Simulation summary

Compound & Space group & Functional & Result \\
\hline
Cu$_2$V$_2$O$_7$ & P$\bar{1}$ & Boltzmann equation in r²SCAN+U & relative contribution of phonon coherences to the lattice thermal conductivity at 300 K (BTE, r2SCAN+U) 21.00 %; mean fractional linewidth ⟨Γ/ω⟩ at T = 300 K from the r2SCAN+U phonon Boltzmann equation 3.30 % \\
WBO$_3$ & C2/c & Boltzmann equation in r²SCAN+U & relative contribution of phonon coherences to the lattice thermal conductivity at 300 K (BTE, r2SCAN+U) 1.00 %; mean fractional linewidth ⟨Γ/ω⟩ at T = 300 K from the r2SCAN+U phonon Boltzmann equation 0.60 % \\
BaCu$_{14}$O$_8$ & C2/c & Boltzmann equation in r²SCAN+U & relative contribution of phonon coherences to the lattice thermal conductivity at 300 K (BTE, r2SCAN+U) 47.40 %; ratio of maximum to minimum directional lattice thermal conductivity at 300 K from the Boltzmann transport equation with r2SCAN+U 1.44; κ$_{lat}$ along the lowest-conductivity axis (T = 300 K, BTE, r²SCAN+U) 0.63 W/(m·K); mean fractional linewidth ⟨Γ/ω⟩ at T = 300 K from the r2SCAN+U phonon Boltzmann equation 4.60 %; mean phonon thermal conductivity κ$_{ph}$ at 300 K calculated using r2SCAN with a Hubbard U correction 0.77 W/(m·K) \\
ilmenite NiTiO3 & R-3 & Boltzmann equation in r²SCAN+U & relative contribution of phonon coherences to the lattice thermal conductivity at 300 K (BTE, r2SCAN+U) 4.00 %; mean fractional linewidth ⟨Γ/ω⟩ at T = 300 K from the r2SCAN+U phonon Boltzmann equation 2.00 % \\